First-principles data

Y3SbTe2 (space group Immm) by r2SCAN+rVV10 → ω_p,a 4.68 eV, unscreened plasma frequency along b 5.07 eV, unscreened plasma frequency along c 4.32 eV, largest principal value of the plasma frequency tensor 5.07 eV
cobalt vanadium selenide (CoV2Se4) (space group C2/m) by r2SCAN meta-GGA → Λ at κ_cum/κ_L = 0.5 (r2SCAN phonon BTE, 300 K) 16.0 nm, four-phonon scattering rate of heat-carrying phonons normalized to their total rate at room temperature (Boltzmann equation, r2SCAN functional) 9.8 %
Pb4CuSe4Cl (space group P3m1) by HSEsol → calculated band gap 1.00 eV
HfOS (space group P4/nmm) by r2SCAN+rVV10 → G 102 GPa, Young modulus 260 GPa
zinc cobalt sulfide (ZnCoS2) (space group P-4m2) by r2SCAN meta-GGA → average volume per atom 18.8 Å³ per atom
Mn-Fe-Co compound MnFe2Co3 (space group P-3m1) by r2SCAN meta-GGA → average volume per atom 11.5 Å³ per atom
tungsten iridium boride (W5Ir2B14) (space group P2_1/m) by r2SCAN meta-GGA → TD-DFT optical penetration depth δ_p at λ = 30.4 nm 21.0 nm, TD-DFT optical penetration depth δ_p at λ = 58.4 nm 5.7 nm, reflectivity at 30.4 nm (TDDFT) 0.80 %, reflectivity at 58.4 nm (TDDFT) 46.2 %
Hf3O (space group R-3c) by r2SCAN meta-GGA → formation energy per atom -1.46 eV per atom
lithium tantalum molybdenum nitride (LiTa8Mo4N16) (space group P4/mmm) by r2SCAN meta-GGA → formation energy per atom -1.00 eV per atom
Ba3C6F5 (space group P3m1) by r2SCAN meta-GGA → total magnetic moment per atom 0.00 μ_B/atom
zinc beryllium telluride (ZnBe3Te4) (space group I-43m) by r2SCAN meta-GGA → total magnetic moment per atom 0.00 μ_B/atom
TeSe2 (space group P2/c) by r2SCAN meta-GGA → average volume per atom 33.2 Å³ per atom